Simulation summary

Within r²SCAN, Bi₂FrF₇ (Cmmm) is found to have an average Bader volume of Fr of 41.1 Å^3, an average Bader volume of Bi of 16.9 Å^3 and an average Bader volume of F of 17.0 Å^3. Sr₃Tl₂O₆ (Pbam) was studied in r²SCAN, where its average Bader volume of Tl equals 17.3 Å^3, its average Bader volume of Sr equals 16.7 Å^3 and its average Bader volume of O equals 15.3 Å^3. PbZnO2 (Pmn21) was studied in r2SCAN+rVV10, where its average Bader volume of Pb equals 25.3 Å^3, its average Bader volume of Zn equals 10.4 Å^3 and its average Bader volume of O equals 13.8 Å^3. Within r2SCAN+rVV10, PaBa₂Tl₃S₆ (C2/m) is found to have an average Bader volume of Tl of 32.7 Å^3, an average Bader volume of Ba of 27.3 Å^3, an average Bader volume of Pa of 18.9 Å^3 and an average Bader volume of S of 31.4 Å^3. MnLiPO₄ (Pnma) was studied in r2SCAN+U, where its average Bader volume of Li equals 3.1 Å^3, its average Bader volume of Mn equals 10.4 Å^3, its average Bader volume of P equals 2.8 Å^3 and its average Bader volume of O equals 14.7 Å^3. Within r²SCAN, Y₄GeSe₂S (P2/m) is found to have an average Bader volume of Y of 15.9 Å^3, an average Bader volume of Ge of 33.3 Å^3, an average Bader volume of Se of 32.3 Å^3 and an average Bader volume of S of 28.5 Å^3. CrGdOSe₂ (C2/m) was studied in r²SCAN, where its average Bader volume of Gd equals 15.7 Å^3, its average Bader volume of Cr equals 10.1 Å^3, its average Bader volume of O equals 12.3 Å^3 and its average Bader volume of Se equals 25.7 Å^3. Within r²SCAN, Sr3Mg4Si4 (Immm) is found to have an average Bader volume of Sr of 19.9 Å^3, an average Bader volume of Mg of 7.8 Å^3 and an average Bader volume of Si of 42.6 Å^3. Within r²SCAN, Au₂Mg₂Ba₇ (Cmmm) is found to have an average Bader volume of Ba of 40.5 Å^3, an average Bader volume of Mg of 64.9 Å^3 and an average Bader volume of Au of 52.0 Å^3. Cu3Ag4 (I4mm) was studied in r²SCAN, where its average Bader volume of Cu equals 12.3 Å^3 and its average Bader volume of Ag equals 16.7 Å^3. Ni₂SrP₄ (Fddd) was studied in r²SCAN, where its average Bader volume of Sr equals 17.7 Å^3, its average Bader volume of Ni equals 13.2 Å^3 and its average Bader volume of P equals 18.2 Å^3. TiCoPdSn (F-43m) was studied in r²SCAN, where its average Bader volume of Ti equals 10.4 Å^3, its average Bader volume of Co equals 14.8 Å^3, its average Bader volume of Pd equals 18.7 Å^3 and its average Bader volume of Sn equals 18.1 Å^3.